Simulation summary

NbAuSn2 (R-3m)
functional: DFT (r2SCAN)
atomic volume: 21 Å3/atom

VMn2C2 (No. 63)
functional: DFT (r2SCAN)
atomic volume: 10 Å3/atom

ZnInHfN3 (No. 166)
functional: DFT (r2SCAN)
atomic volume: 14 Å3/atom

SrPtS2 (No. 63)
functional: DFT (r2SCAN)
atomic volume: 24 Å3/atom